Computed values

| compound | space group | case | method | remark | result |
|---|---|---|---|---|---|
| LaY4Al2 | R-3m | - | DFT-PBEsol | - | DOS within ~0.2 eV of E_F 0.861 states/eV per atom; modulus of rigidity (Hill average) 27.86 GPa; Young's modulus (Voigt–Reuss–Hill average) 70.79 GPa; elastic stiffness c11 96.78 GPa; elastic stiffness c12 38.95 GPa; elastic stiffness c13 19.14 GPa |
| AuZn2Ga (110) | P4/mmm | 7.4 Å slab | r2SCAN+SOC | doubtful | DOS within ~0.2 eV of E_F 0.275 states/eV per atom |
| Y2Ir3Ga (10-10) | P63/mmc | 9.5 Å slab | DFT-HSE06 | - | DOS within ~0.2 eV of E_F 0.471 states/eV per atom |
| Ag4Cu (110) | P4/mmm | 8.0 Å slab | DFT-PBEsol | doubtful | DOS within ~0.2 eV of E_F 0.288 states/eV per atom |
| AgIn5 (110) | P4/mmm | 9.2 Å slab | r2SCAN+rVV10 | doubtful | DOS within ~0.2 eV of E_F 0.416 states/eV per atom |
| AuIn2 | Fm-3m | (311) surface, 5.9 Å film | DFT-HSE06 | - | DOS within ~0.2 eV of E_F 0.473 states/eV per atom |
| PtCu3 (100) | I4/mmm | 5.6 Å slab | r2SCAN+SOC | - | DOS within ~0.2 eV of E_F 0.393 states/eV per atom |
| CoAg3Cu2 (100) | C2/m | 12.3 Å slab | DFT-HSE06 | - | DOS within ~0.2 eV of E_F 0.230 states/eV per atom; spin polarization near the Fermi level -6.04 %; maximum site-projected spin moment 2.000 μ_B |
| V2Rh3 (110) | Immm | 4.3 Å slab | DFT-HSE06 | - | DOS within ~0.2 eV of E_F 0.453 states/eV per atom |
| CoAl2Si2 (010) | C2/m | 7.3 Å slab | DFT-r2SCAN | - | DOS within ~0.2 eV of E_F 0.289 states/eV per atom |
| Mo2CoNi | I4/mmm | (100) surface, 7.4 Å film | DFT-PBEsol | - | DOS within ~0.2 eV of E_F 0.938 states/eV per atom; spin polarization near the Fermi level 0.31 %; maximum site-projected spin moment 0.535 μ_B |
| ordered Sn0.25Ge0.75 (100) | P2/m | 13.6 Å slab, dangling bonds saturated with H | WC | - | DOS within ~0.2 eV of E_F 0.025 states/eV per atom |
| CoNiAs (110) | F-43m | 3.8 Å slab | DFT-HSE06 | - | DOS within ~0.2 eV of E_F 0.456 states/eV per atom |
| CaPtPdGa2 | P4/nmm | (100) surface, 6.1 Å film | DFT-r2SCAN | doubtful | DOS within ~0.2 eV of E_F 0.378 states/eV per atom |
| V4CrMn | P4/mmm | - | HSE12s | - | DOS within ~0.2 eV of E_F 0.597 states/eV per atom |
| Nb2Fe (100) | I4/mmm | 4.7 Å slab | DFT-HSE06 | - | DOS within ~0.2 eV of E_F 0.572 states/eV per atom; spin polarization near the Fermi level 18.38 %; maximum site-projected spin moment 3.159 μ_B |
| Sc2GeN | P63/mmc | - | DFT (LDA) | - | DOS within ~0.2 eV of E_F 0.299 states/eV per atom |
| PtNi3Al4 (100) | I4/mmm | 8.2 Å slab | DFT-HSE06 | - | DOS within ~0.2 eV of E_F 0.311 states/eV per atom |
| Mg2B (11-20) | P-3m1 | 7.8 Å slab | rVV10 | doubtful | DOS within ~0.2 eV of E_F 0.364 states/eV per atom |
| SrMgZn2Si2 | P-3m1 | - | MS-PBEl | - | DOS within ~0.2 eV of E_F 0.141 states/eV per atom |
| Sc5Cu4Al (110) | P4/mmm | 9.1 Å slab | DFT-HSE06 | - | DOS within ~0.2 eV of E_F 0.645 states/eV per atom |
| Y2CuAl3 (010) | Cm | 11.1 Å slab | DFT-r2SCAN | doubtful | DOS within ~0.2 eV of E_F 0.625 states/eV per atom |
| V9Mo2 (110) | C2/m | 4.0 Å slab | r2SCAN+SOC | - | DOS within ~0.2 eV of E_F 1.011 states/eV per atom |
| ScCo6Ge6 (10-11) | P6/mmm | 11.3 Å slab | HISS | - | DOS within ~0.2 eV of E_F 0.304 states/eV per atom |